Computed values

Y10NiSb5 (space group Pmc21), 121Sb Mössbauer spectrum | r²SCAN+rVV10 | ⟨δ⟩ relative to InSb 1.77 mm/s